1. BiGaO₆Sb [P3̄1c]: DFT-r2SCAN electric field gradient V_zz at Bi -6.18 ×10²¹ V/m², Bi quadrupolar asymmetry parameter η_Q 0.00, magnitude of C_Q(Bi) 63.0 MHz, highest NQR transition frequency for Bi 10.5 MHz, electric field gradient V_zz at Ga 2.31 ×10²¹ V/m², Ga quadrupolar asymmetry parameter η_Q 0.00
2. F₆MoRb₃ [P2₁/c]: DFT-HSE06 calculated energy gap 3.97 eV
3. InMoO₆Sr₂ [I4/mmm]: r²SCAN+U magnetic moment per atom 0.00 Bohr magnetons per atom
4. BiIn₇ [I4/mmm]: DFT-r2SCAN imaginary part of the interband dielectric function at 3 eV 6.5, imaginary part of the interband dielectric function at 5 eV 1.4
5. CeGe₂K₂O₆ [C2/m]: r²SCAN+U volume 16.5 Å³/atom
6. Cl₁₀ORb₄Ru₂ [I4/mmm]: r²SCAN+rVV10 shifted to the HSE06 gap calculated onset energy in excess of the band gap E_g 0.27 eV, direct-transition absorption onset at α = 10 × 10⁴ cm⁻¹ 1.93 eV
7. HfZr2FeCu2Al3 [Amm2]: DFT-r2SCAN Drude plasma frequency 1.83 eV, RMS Fermi velocity 1.65 ×10⁵ m/s, λ × ρ_0 26.8 ×10⁻¹⁶ Ω m², lowest plasma frequency ω_p 1.58 eV, largest principal plasma frequency 1.97 eV, ρ_0λ along the best axis 21.7 ×10⁻¹⁶ Ω m²
8. CuMg₂Pt [Pmmm]: DFT-r2SCAN Pt 5d PDOS per atom integrated over occupied states 9.4, occupied Pt 5d band centre relative to E_F -3.41 eV, Cu 3d PDOS per atom integrated over occupied states 9.9, occupied Cu 3d band centre relative to E_F -3.09 eV
9. InPdPt₆ [P4/mmm]: DFT-r2SCAN density of states at the Fermi level 1.07 per eV per atom
10. Ag4BrCl6 [Cm]: DFT-HSE06 calculated direct gap E_g^dir 0.57 eV
11. Br₇Fr₃Mn₂ [I4/mmm]: r²SCAN+U+rVV10 largest sphere-integrated spin magnetisation 4.53 μ_B
12. EuPdSi [P213]: DFT-r2SCAN density of states at the Fermi level 0.48 per eV per atom
13. Cl₃H₂IK₆ [C2/m]: r²SCAN+rVV10 closest K–H contact distance 2.91 Å, closest K–Cl contact distance 3.00 Å, closest K–I contact distance 3.30 Å
14. Ba₃GeS₅ [I4/mcm]: r²SCAN+rVV10 C11 67.2 GPa, C12 24.4 GPa, C13 36.0 GPa, C33 75.8 GPa, C44 37.6 GPa, C66 25.9 GPa
15. CoFe₄Ga [P4/mmm]: r²SCAN + spin-orbit coupling Co orbital magnetic moment (spin quantization axis along c) 0.065 μ_B, orbital contribution to the Co magnetic moment with spins oriented along the a axis 0.075 μ_B
16. Al₂O₇Rb₂Sb₂ [P3̄m1]: DFT-r2SCAN dE_g/dP -40.2 meV/GPa, calculated band gap volume deformation potential 1.76 eV, calculated dE_g^dir/d ln V 0.94 eV, B 43.8 GPa
17. C₉H₂₁AuBr₅P [Cc]: r²SCAN+rVV10 Br 4p PDOS per atom integrated over occupied states 5.3, band center ε_4p − E_VBM of occupied Br states -1.50 eV
18. BaN₃Ru [Cmcm]: DFT-r2SCAN average Bader volume of Ba 24.6 Å^3, average Bader volume of Ru 16.4 Å^3, average Bader volume of N 13.0 Å^3
19. Ag₃AuSr₂ [Fmmm]: DFT-r2SCAN reflectance at 450 nm 59 %, reflectance at 550 nm 59 %, reflectance at 633 nm 57 %, reflectance at 650 nm 56 %
20. P₂Pt₂Sr [P4/nmm]: DFT-HSE06 calculated energy gap 0.00 eV
21. BiCoTh [F4̄3m]: DFT-r2SCAN energy separation between the two highest valence bands 0.00 eV
22. CP₂Ti₄ [Pbam]: DFT-r2SCAN imaginary part of the interband dielectric function at 0.5 eV 55, imaginary part of the interband dielectric function at 0.75 eV 44, imaginary part of the interband dielectric function at 1 eV 36, imaginary part of the interband dielectric function at 1.25 eV 24, imaginary part of the interband dielectric function at 1.5 eV 20, imaginary part of the interband dielectric function at 2 eV 13
23. orthorhombic Ba₂Cu₃O₇Y: DFT-r2SCAN electric field gradient V_zz at Ba 10.5 ×10²¹ V/m², Ba quadrupolar asymmetry parameter η_Q 0.97, magnitude of C_Q(Ba) 59.9 MHz, highest NQR transition frequency for Ba 34.3 MHz, electric field gradient V_zz at Y -2.08 ×10²¹ V/m², Y quadrupolar asymmetry parameter η_Q 0.83
24. Li4SnRuO6 [C2]: DFT-r2SCAN magnitude of the Ru spin magnetic moment with spin-orbit coupling 1.14 μ_B, net spin moment with SOC 1.99 μB per formula unit